{"formula": "LiMn3(HPO4)2(PO4)", "sg": "#15", "xc": "r2SCAN+U", "average Bader charge of Li [e]": 0.93, "average Bader charge of Mn [e]": 1.61, "average Bader charge of H [e]": 0.68, "average Bader charge of P [e]": 3.88, "average Bader charge of O [e]": -1.56}
{"formula": "MoNiP", "sg": "#62", "xc": "r²SCAN", "average Bader charge of Mo [e]": 0.82, "average Bader charge of Ni [e]": 0.00, "average Bader charge of P [e]": -0.82}
{"formula": "Rb2PbSnBi2", "sg": "#156", "xc": "r2SCAN+rVV10", "conduction-band density-of-states effective mass [m0]": 0.59, "effective DOS Nc (T = 300 K) [per cm³]": 1.1e+19, "energy separation between the two lowest conduction bands [eV]": 0.19, "hole effective mass mp* [m0]": 0.24, "DOS effective mass m*_DOS (holes) [m0]": 0.82, "effective density of states for holes at T = 300 K [per cm³]": 1.9e+19}
{"formula": "Y2Sn3Sb", "sg": "#141", "xc": "r²SCAN", "remark": "metallic, and in good metals electrons carry most of the heat", "K/G": 1.66, "speed of sound (longitudinal) [km/s]": 4.05, "transverse sound velocity [km/s]": 2.34, "vm [km/s]": 2.60, "characteristic Debye temperature Θ [K]": 259, "theoretical minimum κL [W/m-K]": 0.54}
{"formula": "Mg8IrGe2", "sg": "#12", "xc": "r²SCAN", "optical reflectivity R at 450 nm [%]": 63, "optical reflectivity R at 550 nm [%]": 58, "optical reflectivity R at 633 nm [%]": 58, "optical reflectivity R at 650 nm [%]": 58}
{"formula": "Y2Ni3ZnSi4", "sg": "#115", "xc": "r²SCAN", "plasma energy [eV]": 4.82, "vF,rms [×10⁵ m/s]": 6.59, "interconnect figure of merit ρλ [×10⁻¹⁶ Ω m²]": 14.3, "minimum plasma energy ħω_p [eV]": 3.21, "largest principal plasma frequency [eV]": 5.46, "best-axis ρλ [×10⁻¹⁶ Ω m²]": 11.2}
{"formula": "Tl3USn2Se6", "sg": "C2/m", "xc": "r2SCAN+rVV10", "electron effective mass at 4° from the c axis [m0]": 4.9, "electron effective mass along the b axis [m0]": 5.5, "effective mass of conduction electrons along a direction inclined 4° to the reciprocal lattice vector a* [m0]": 12}
{"formula": "NbFePt4", "sg": "#12", "xc": "r²SCAN", "average volume of niobium atoms by Bader partitioning [Å³]": 11.8, "average volume of iron atoms by Bader partitioning [Å³]": 10.4, "average volume of platinum atoms by Bader partitioning [Å³]": 17.2}